Computed values

When S_i in bcc Mo at the asymmetric Σ75 GB (3 -4 0)/(2 -11 10), 52.2° (ML-potential energy ranking 49 of 93 (1 = lowest energy), solute loading 0.67 atoms per nm²) is calculated with RPBE (remark: not checked against measurements), the ΔE_seg (reference: solute at its most stable site in bulk Mo, negative = favourable) is -0.62 eV. We ran RPBE on C diffusion along the coincidence interface of Mo(001) with TiN(001) (surface cell ratio 8:9, misorientation 45°, ε1 = -0.7% and ε2 = -0.7% in TiN) (remark: the same calculation in r2SCAN missed its lab check; an idealized interface) and found that its solute segregation energy from the preferred site in bulk molybdenum (negative for binding) is -2.05 eV.